First-principles data

| formula | case | functional | remark | result |
|---|---|---|---|---|
| loss of one I atom from adsorbed CH$_3$I to the surface, forming CH$_3$* and I*, on Al-terminated Al$_3$Ti(110) | - | r²SCAN+rVV10//rev-vdW-DF2 | not checked against measurements | surface reaction energy ΔE, each adsorbate in its own cell -1.35 eV |
| Mo(CO)₆(ads) on NH-precovered Mo(110) with a NH areal density of 9.1 × 10^14 cm⁻² | 1.75 nm² cell | r²SCAN+rVV10//rev-vdW-DF2 | the same calculation in rev-vdW-DF2 missed its lab check on clean surfaces | adsorption energy (negative values indicate binding) -4.53 eV; change in adsorption energy relative to the clean surface (positive = weaker binding) 0.73 eV |
| zinc-blende SiC | - | PBEsol (partly with r²SCAN force constants) + Boltzmann transport (3- and 4-phonon and isotope scattering) | only informally compared with measurements | phonon thermal conductivity at 300 K with mean free paths limited to 20 nm by boundary scattering 37.4 W/(m K); phonon thermal conductivity at 300 K with mean free paths limited to 100 nm by boundary scattering 113 W/(m K); phonon thermal conductivity at 300 K with mean free paths limited to 1000 nm by boundary scattering 278 W/(m K) |
| C2H4 adsorbed on Al-terminated γ-TiAl(110) | - | RPBE//rev-vdW-DF2 | the same calculation in rev-vdW-DF2 missed its lab check | adsorption energy (negative values indicate binding) 0.53 eV; ΔE$_{form}$ (ref. CH$_4$(g) and H$_2$(g)) 2.95 eV |